First-principles data

formula  symmetry  theory  result
tetragonal Ga₂InTi₃  P4/mmm, No. 123  r2SCAN meta-GGA  absorption cross section per particle volume (C_abs/V) for a small sphere immersed in water, 400 to 700 nm 15 μm²/μm³; absorption cross section per particle volume (C_abs/V) for a small sphere immersed in water, 700 to 1350 nm 6.0 μm²/μm³
orthorhombic In₂Se₂SrTe₂  Cccm, No. 66  r²SCAN+rVV10  centroid of the occupied Te 5p PDOS (E_VBM = 0) -1.70 eV; per-atom electron population of the occupied Se(4p) states 4.7; centroid of the occupied Se 4p PDOS (E_VBM = 0) -1.84 eV
Rh2AsO6  Pnnm  r2SCAN meta-GGA  mean Bader basin volume V_Bader of Rh 11.3 Å³; mean Bader basin volume V_Bader of As 6.2 Å³; mean Bader basin volume V_Bader of O 10.8 Å³
tetragonal Cd₂LaNaO₄  I4/mmm, No. 139  HSE06 hybrid DFT  calculated energy gap 1.67 eV
tetragonal B₂TeTi₅  I4/mcm, No. 140  r2SCAN meta-GGA  N_3d(EF) of Ti in states/(eV·Ti atom) 1.33; N_2p(EF) of B in states/(eV·B atom) 0.11; N_5s(EF) of Te in states/(eV·Te atom) 0.010; N_5p(EF) of Te in states/(eV·Te atom) 0.054
hexagonal In₅Sr  P6/mmm, No. 191  r2SCAN meta-GGA  Drude plasma energy ħΩ_p 5.70 eV; root-mean-square Fermi velocity 8.79 ×10⁵ m/s; ρ0λ product 14.5 ×10⁻¹⁶ Ω m²; minimum plasma frequency 4.28 eV; largest intraband plasma frequency 6.29 eV; resistivity–mean free path product along the best axis 12.6 ×10⁻¹⁶ Ω m²
orthorhombic H₅PuRh  Immm, No. 71  r2SCAN meta-GGA  magnetisation μ0M 0.94 T; Fermi-level spin polarization 83 %
TmZn  Pm-3m  r2SCAN meta-GGA  reflectivity for light of wavelength 450 nm 49 %; reflectivity for light of wavelength 550 nm 52 %; reflectivity for light of wavelength 633 nm 50 %; reflectivity for light of wavelength 650 nm 51 %
trigonal CrMgO₆Te  P-31c, No. 163  r2SCAN meta-GGA  density of states at the Fermi level 0.26 per eV per atom
tetragonal NbPd₉Y₂  P4/mmm, No. 123  r2SCAN meta-GGA  nearest-neighbour Nb–Pd distance 2.74 angstrom; distance between nearest palladium atoms 2.74 angstrom; nearest-neighbour Y–Pd distance 2.86 angstrom
La10NiSi5  Fmm2  r2SCAN meta-GGA  per-atom electron population of the occupied La(5d) states 2.2; occupied La 5d band centre relative to EF -1.57 eV; per-atom electron population of the occupied La(4f) states 0.1; occupied La 4f band centre relative to EF -1.27 eV; per-atom electron population of the occupied Ni(3d) states 8.8; occupied Ni 3d band centre relative to EF -2.03 eV
tetragonal AgF₂O₂Sr₂  I4/mmm, No. 139  r2SCAN meta-GGA  N_4d(EF) of Ag in states/(eV·Ag atom) 0.21; N_4d(EF) of Sr in states/(eV·Sr atom) 0.003; N_2p(EF) of O in states/(eV·O atom) 0.13; N_2p(EF) of F in states/(eV·F atom) 0.00
orthorhombic Cu₄Ge₂La₃Sn₂  Immm, No. 71  r2SCAN meta-GGA  distance between nearest copper atoms 2.49 angstrom; nearest-neighbour Cu–Ge distance 2.51 angstrom; nearest-neighbour Cu–Sn distance 2.75 angstrom; nearest-neighbour La–Ge distance 3.13 angstrom; nearest-neighbour La–Cu distance 3.17 angstrom
tetragonal F₈Hg₂Sr  I422, No. 97  r²SCAN shifted to the HSE06 gap  ordinary refractive index at 589 nm 1.77; refractive index at 589 nm for light polarized along c 1.95
orthorhombic CO₂Sc₃  Immm, No. 71  r2SCAN meta-GGA  mean Bader basin volume V_Bader of Sc 9.2 Å³; mean Bader basin volume V_Bader of C 16.1 Å³; mean Bader basin volume V_Bader of O 12.8 Å³
monoclinic AuGa₂In  P2₁/m, No. 11  r2SCAN meta-GGA  calculated band gap in the presence of spin-orbit coupling 0.00 eV
orthorhombic chromium trioxide  Pmc2₁, No. 26  r²SCAN+rVV10  electron effective mass mn* (density of states) 2.7 m0; CB effective density of states at 300 K 1.1e+20 per cm³; energy distance from the lowest conduction band to the next 0.29 eV; hole effective mass mp* 4.3 m0; density of states effective mass of holes 6.1 m0; valence band effective density of states Nv at 300 K 3.8e+20 per cm³
Ba2PdTaO6  Fm-3m  r2SCAN meta-GGA  per-atom electron population of the occupied O(2p) states 5.1; occupied O 2p band centre relative to EF -3.54 eV
NdCoIn5  P4/mmm  r2SCAN meta-GGA  G 41.3 GPa; modulus of elasticity 103 GPa; Poisson ratio (ν) 0.25; density ρ 8.13 g/cm3; bulk modulus −V(∂P/∂V) 69.0 GPa; elastic anisotropy index Aᵁ 0.09
orthorhombic Cd₃Sn₃Th₂  Pmmm, No. 47  r2SCAN meta-GGA  ħω_p (intraband, unscreened) 5.01 eV; minimum unscreened plasma energy over polarizations 4.79 eV; energy of the lowest plasmon mode 12.99 eV; Q_LSP (−ε′/ε″) at 633 nm 0.54; αs (opaque sample) 31 %; visible light transmittance of a 10 nm film 26 %
orthorhombic InO₂Sc₃  Pmmn, No. 59  r2SCAN meta-GGA  L* value 76; CIELAB a* -3; b* value -1; CIE 1976 a,b chroma 3
hexagonal Br₃MgRb  P6₃/mmc, No. 194  r²SCAN+rVV10  electron effective mass mn* (density of states) 0.31 m0; CB effective density of states at 300 K 4.3e+18 per cm³; energy distance from the lowest conduction band to the next 0.77 eV; hole effective mass mp* 1.4 m0; density of states effective mass of holes 1.3 m0; valence band effective density of states Nv at 300 K 3.8e+19 per cm³
tetragonal Pd₄RuTi₅  P4/mmm, No. 123  r2SCAN meta-GGA  ε2^inter(3 eV) 13; ε2^inter(5 eV) 12
Ba6Mn5O15  R32  r²SCAN+U  per-atom electron population of the occupied Ba(5p) states 5.9; centroid of the occupied Ba 5p PDOS (E_VBM = 0) -11.61 eV; per-atom electron population of the occupied Mn(3d) states 4.9; centroid of the occupied Mn 3d PDOS (E_VBM = 0) -4.04 eV; per-atom electron population of the occupied O(2p) states 5.1; centroid of the occupied O 2p PDOS (E_VBM = 0) -2.98 eV
tetragonal AlPd₆Te  P4/mmm, No. 123  r2SCAN meta-GGA  average Bader charge of Pd -0.34 e; average Bader charge of Al 1.73 e; average Bader charge of Te 0.33 e
tetragonal MgPd₉Zn₂  P4/mmm, No. 123  r2SCAN meta-GGA  average Bader charge of Mg 1.62 e; average Bader charge of Pd -0.31 e; average Bader charge of Zn 0.58 e
tetragonal BaGaPt₂Si  P4/nmm, No. 129  r2SCAN meta-GGA  per-atom electron population of the occupied Ga(4p) states 2.1; occupied Ga 4p band centre relative to EF -3.45 eV; per-atom electron population of the occupied Si(3p) states 3.0; occupied Si 3p band centre relative to EF -3.87 eV
cubic AsMn₂V  Fm-3m, No. 225  r2SCAN meta-GGA  ħω_p (intraband, unscreened) 3.70 eV; energy of the lowest plasmon mode 19.12 eV; αs (opaque sample) 41 %; visible light transmittance of a 10 nm film 19 %; absorptive part ε2 of the interband dielectric function averaged from 800 to 2500 nm 34
Sr2PtSi2  C2/m  r2SCAN meta-GGA  cell volume per atom 24.4 Å³/atom
orthorhombic La₂NSb  Pnma, No. 62  HSE06 hybrid DFT  calculated energy gap 0.57 eV
rhombohedral Ag₆Al₂Ga₃  R-3m, No. 166  r2SCAN meta-GGA  formation energy from the elements 0.02 eV per atom
YScS2Br2  Pmm2  r²SCAN+rVV10 shifted to the HSE06 gap  n∞ 2.18; high-frequency dielectric constant 4.76; refractive index n (λ = 589 nm) 2.29; Δn(λ → ∞) 0.136; refractive-index anisotropy at 589 nm 0.193; νd 14